Compound; Space group; System; Method; Result; observed
CuPt-ordered GaAlAs2; R3m; (11-20) surface, 10.2 Å film; DFT (PBE); "average nearest-neighbor distance 2.472 Å; extent of the slab's atomic coordinates along the surface normal 8.619 Å; shortest interatomic distance d_min 2.445 Å"; -
HfSi₂N₄; #122; -; DFT (PBE); E_form -1.1 eV/atom; -
gold (Au); #225; (001) face, 12.2 Å slab; DFT (PBEsol); work function 5.2 eV; work function 5.47 eV (fcc, single crystal, (001) face)
MnNb₂; -; (0001) film, ~11 Å slab cut parallel to {111} of the cubic parent structure, with Zr occupying the outermost Nb sites; DFT (PBE); work function 2.7 eV; -